DFT results

monoclinic ordered Ag5PS4I1.5Cl0.5 [Cm] / MACE-MPA-0 (machine-learned potential) / formation energy -0.24 eV/atom
tetragonal Co2NiSi6 [I4/mmm], Cu-for-Ni substitution (Cu_Ni), 1/5 substitution / r2SCAN / density of states within about 0.4 eV of the Fermi level 0.202 states/eV per atom
rutile-type silicon(IV) oxide, Sn-for-Si substitution (Sn_Si), 1/16 substitution / PBEsol+D3(BJ) (remark: doubtful: it includes the strain energy of another functional's geometry) / substitution energy 4.59 eV
Hf2SSe2Te [P3m1], I substituting for Te, 1 in 4 / PBE+D3(BJ) (remark: doubtful) / density of states within about 0.4 eV of the Fermi level 0.221 states/eV per atom
B27 titanium monosilicide, neutral C interstitial defect (C_i), 32-atom simulation cell, Ti-rich chemical potentials / r2SCAN / formation energy 1.69 eV
BiSb7Te12 [R3m] / PBE+D3(BJ) / energy of mixing from Bi2Te3 and Sb2Te3 in the R-3m structure 1.087 meV/atom
Ga2BiSe4 [P4/nnc], neutral Ga vacancy (site 1 of 2), 28-atom cell, from the pure elements / r2SCAN (remark: doubtful: the cell's symmetry or starting geometry may have kept it from a lower structure) / formation energy 4.79 eV
orthorhombic NbSi6Ta2 [C222], neutral Ta-on-Nb antisite (Ta_Nb), 36-atom simulation cell, with respect to the elemental phases / PET-OMat-S (machine-learned potential) / formation energy 0.23 eV
NaMo3S3 [P63/m], Ag substituting for Na, 1 in 4 / PET-OMat-S (machine-learned potential) / substitution energy 2.45 eV
monoclinic IrPtSi2 [Cm] / PBEsol / density of states within about 0.4 eV of the Fermi level 0.156 states/eV per atom
(1 0 0)-oriented monoclinic ordered CoGe0.5Si0.5 surface [P21], 13.6 Å thick film / PBE / surface energy 1.44 J/m2
tetragonal HfNi2Si2 [I4/mmm], Ga-for-Si substitution (Ga_Si), 1/10 substitution / LDA (remark: doubtful: it includes the strain energy of another functional's geometry) / substitution energy 0.99 eV
tetragonal Na4SnS4 (sodium orthothiostannate) [P-421c], (0 0 1) slab, 10.5 Å thick film / PET-OMAD-S (machine-learned potential) / surface energy 0.38 J/m2
hexagonal SSeTi [P63mc], sheet, 4-layer / r2SCAN+rVV10 (remark: doubtful) / electron affinity 5.79 eV
(11-20)-oriented trigonal N3TiVZr surface [P3m1], 7.6 Å thick film / r2SCAN / work function 2.98 eV
hexagonal AsCo3Mn3Sb2 [P-62m] / MACE-MPA-0 (machine-learned potential) / bulk modulus 111 GPa
monoclinic C3Si7 [Cm] / PBE / density of states within about 0.4 eV of the Fermi level 0.209 states/eV per atom
MnAu2 [I4/mmm], (001) surface, 8.6 Å film / SevenNet-l3i5 (machine-learned potential) / surface energy 1.09 J/m2
rhombohedral ordered HfNCl0.5Br0.5 [R3m] / PBE+D3(BJ) / mean electron effective mass 0.98 m_e
orthorhombic Al2Zn [Immm], Ge-for-Al substitution (Ge_Al), 1/18 substitution / PBEsol (remark: doubtful) / substitution energy 0.24 eV
(0 1 0)-oriented orthorhombic TiW4 surface [Fmmm], 6.7 Å thick film / PBEsol / work function 4.90 eV
(11-20)-oriented rhombohedral ordered GaP0.2As0.8 surface [R3m], 7.9 Å thick film / PET-MAD-S 1.6 (machine-learned potential) / surface energy 0.70 J/m2
PbMgSe2 [R-3m], Sb substituting for Mg, 1 in 7 / r2SCAN / lattice constant a 4.093 Å / lattice constant c 20.98 Å / mean distance from the doped site to its 6 nearest neighbours 2.872 Å / change in volume per atom 1.867 %
10H-plumbous iodide [P3m1] / PBE+D3 (remark: doubtful: it includes the strain energy of another functional's geometry) / formation energy -0.98 eV/atom; vs experimental value: PbI2 (P-3m1): formation enthalpy = -41.9 kcal/mol (298 K)
tetragonal BiCl2F2Na [P4mm], S-for-Cl substitution (S_Cl) (next to 4 Bi, 4 Cl, 4 F and 1 Na), 1/8 substitution / HSE06@PBE / calculated widest gap near the Fermi level 1.870 eV / calculated gap between filled and empty levels 1.700 eV / net spin moment of the cell 1 μB / largest spin moment on one atom 0.405 μB
Sc4In3AlN8 [Cm] / PET-MAD-S 1.6+D3(BJ) (machine-learned potential) / formation energy -1.30 eV/atom
(1 1 0)-oriented C1b MnNiSb surface, 10.3 Å thick film / PBEsol / surface energy 1.44 J/m2
In2AlSb3 [I-4m2], (100) surface, 6.9 Å film / r2SCAN / surface energy 0.53 J/m2
(1 0 0)-oriented monoclinic aluminum orthoniobate surface, 11.7 Å thick film / PBE / ionization energy 7.65 eV
cubic PtSiZr [F-43m], Sb-for-Si substitution (Sb_Si), 1/8 substitution / PBE / calculated widest gap near the Fermi level 1.344 eV / calculated gap between filled and empty levels 0.000 eV
SiGe [Imm2], Sn substituting for Ge (site 3 of 3), 1 in 15 / PBEsol / lattice constant a 3.944 Å / lattice constant b 3.953 Å / lattice constant c 16.75 Å / mean distance from the doped site to its 4 nearest neighbours 2.563 Å / change in volume per atom 1.490 %
HfTiS4 [P2/m], sheet, 3 layers / HSE06 / electron affinity 5.49 eV